Computed values

InGaNAs (R3m) was studied in GGA-PBEsol, where its N(E) within ~0.2 eV of EF equals 0.304 states/eV per atom and its mean magnitude of the group velocity on the Fermi surface equals 4.542 10⁵ m/s.
trigonal C2 Ge1 Si2 Sn1 (P3m1) was studied in GGA-PBEsol, where its N(E) within ~0.2 eV of EF equals 0.139 states/eV per atom.
Within GGA-PBE, an orthorhombic Fe2 Pd1 Pt1(110) slab (Pmmm) (thickness t = 4.3 Å) is found to have a N(E) within ~0.2 eV of EF of 0.861 states/eV per atom, a spin polarization near EF of -65.08 % and a maximum site-projected spin moment of 2.984 μ_B.
Within BLYP, a delta′-Ti2N(001) slab (thickness t = 6.7 Å) is found to have a N(E) within ~0.2 eV of EF of 0.729 states/eV per atom.
Within LDA, a (101)-oriented film of Co1 Sn2 (film thickness ~8 Å) is found to have a N(E) within ~0.2 eV of EF of 0.705 states/eV per atom.
A free-standing 2D crystal of rhombohedral S2 V1 (R-3m) (1 layer thick) was studied in r²SCAN, where its N(E) within ~0.2 eV of EF equals 0.750 states/eV per atom.
The (11-20) surface of Nb2CN (P3m1) (6.5 Å film) was studied in GGA-PBEsol, where its N(E) within ~0.2 eV of EF equals 0.561 states/eV per atom.
Within LDA, L12 PdCu3 (Pm-3m) is found to have a N(E) within ~0.2 eV of EF of 0.343 states/eV per atom and a mean magnitude of the group velocity on the Fermi surface of 6.606 10⁵ m/s.
Within GGA-PBE, orthorhombic Mo1 O4 Si1 (Cmmm) is found to have a N(E) within ~0.2 eV of EF of 0.360 states/eV per atom, a G_VRH of 154.9 GPa and an E_Hill of 389.9 GPa.
a monoclinic Ag2 Li2 Sc1(110) slab (C2/m) (thickness t = 3.5 Å) was studied in GGA-PBEsol, where its N(E) within ~0.2 eV of EF equals 0.778 states/eV per atom.
Within GGA-PBE, an orthorhombic Nb1 W1(010) slab (Cmme) (thickness t = 6.8 Å) is found to have a N(E) within ~0.2 eV of EF of 0.983 states/eV per atom.
tetragonal Ni6 Se2 Si1 (I4mm) was studied in GGA-PBEsol, where its N(E) within ~0.2 eV of EF equals 0.559 states/eV per atom.